Computed values

| compound | space group | case | theory | remark | result |
|---|---|---|---|---|---|
| reaction in which HF cleaves the Zr–N bond of Zr(OH)3-NH2, a model fragment of an oxidised zirconium nitride surface, in an aqueous medium | - | with 3 extra explicit water molecules and 1 M etchant, route where the new group first attaches to the metal | LC-ωPBE-D3(BJ)/SMD//B3LYP-D4 | this method missed its lab check; includes the metal's uptake of water; the metal may hold too few waters | G(reactant complex) − G(separated reactants) at 25 °C -111.6 kJ/mol; Gibbs free energy of the first transition state (Zr-F bond formation) relative to the separated reactants at 25 °C -69.8 kJ/mol; free energy at 25 °C of the intermediate with the bond unbroken and a new non-aqua ligand on the metal centre, relative to the isolated reactants -144.6 kJ/mol; Gibbs energy at 25 °C of the second transition state, where the zirconium–nitrogen bond breaks, referenced to infinitely separated reactants -93.7 kJ/mol; G(product complex) − G(separated reactants) at 25 °C -134.3 kJ/mol |
| the gas-phase ion-pair formation e⁻ + Sn(vinyl) → Sn⁺ + C2H3⁻ + e⁻ | - | - | r2SCAN-D4//ωB97X-D3(BJ) | not checked against measurements | thermochemical threshold at 0 K 9.29 eV |
| monoclinic ZrHfO4 | Pc | aluminum–carbon complex (Al_Hf–C_O), ordered phase of the alloy, minimum-energy defect configuration at each q | hybrid DFT (HSE06) | the supercell may bias an open shell's anisotropy; not checked against measurements | strain derivative of the formation energy in charge state 0 under tensile biaxial strain in the (001) plane -8 meV/%; dE_f/dε (uniaxial stress ∥ [100], tensile ε > 0, q = 0) 29 meV/% |
| neutral Br atom interacting with a neutral Mo atom in vacuum | - | lowest-energy electronic solution found, vs. two non-interacting atoms | scalar-relativistic CCSD(T) | not checked against measurements | interaction energy at a separation of 1 Å 182.8 eV; interaction energy at a separation of 1.1 Å 118.7 eV; interaction energy at a separation of 1.2 Å 77.39 eV; interaction energy at a separation of 1.3 Å 50.10 eV; interaction energy at a separation of 1.4 Å 32.09 eV; interaction energy at a separation of 1.5 Å 20.29 eV |